* B$_3$As$_2$Sb (P3m1), (10-10)-plane biaxial strain: -1.5%: r2SCAN calculated VBM–CBM gap 0.69 eV
* Ti$_2$Pt$_2$GeSi (R3m), -1.5% uniaxial deformation along [0001]: SevenNet-0 (machine-learned potential) mean atomic volume 17.5 Å³/atom
* As$_4$Se$_5$ (P2$_1$/m): rVV10 calculated smallest direct gap 1.013 eV
* CdCo$_3$Ge$_2$ (P6/mmm): r2SCAN density ρ 8.188 g/cm³, average nearest-neighbor distance 2.438 Å, a-axis lattice constant 5.202 Å, cell length c 3.759 Å, average Cd-site bond length (6 nearest neighbors) 2.601 Å
* Sc$_5$InYN$_7$ (R3m): r2SCAN lowest optical-branch frequency at the BZ center (negative for an imaginary mode) 76.84 cm^-1, average lattice thermal conductivity at 300 K 12.02 W m-1 K-1, phonon thermal conductivity κ$_{ph}$ in the plane normal to c at 300 K 13.38 W m-1 K-1, lattice contribution to the c-axis thermal conductivity at 300 K 9.280 W m-1 K-1, directionally averaged lattice thermal conductivity at 300 K without isotope scattering 12.02 W m-1 K-1
* SnPtSSe3 (P3m1): LDA (remark: doubtful: it relaxed to a cell whose proportions differ from the given one's by over 8%) lowest optical-branch frequency at the BZ center (negative for an imaginary mode) 37.02 cm^-1
* Ga4Te3Se (P3m1), at 1.5 GPa: PET-OMat-S+D3(BJ) (machine-learned potential) (remark: without LO-TO splitting) highest phonon wavenumber at q = 0 (without LO–TO splitting) 289 cm^-1
* BeZn3S4 (P-4m2): r2SCAN (remark: without LO-TO splitting) highest phonon wavenumber at q = 0 (without LO–TO splitting) 564 cm^-1
* CsKBrI (R3m), +2% uniaxial deformation along [0001]: r2SCAN calculated VBM–CBM gap 4.33 eV
* AlBP$_2$ (Pmn2$_1$), +1.6% uniaxial deformation along [001]: LDA strain energy 2.559 meV/atom, longitudinal stress in uniaxial tension (+) or compression (−) 3.368 GPa
* SrGaTlS4 (P4/nbm): MACE-MPA-0 (machine-learned potential) mean atomic volume 26.0 Å³/atom
* Ca$_4$SbTe$_2$Cl (I4/mmm): PET-MAD-S 1.6 (machine-learned potential) bulk elastic modulus 35 GPa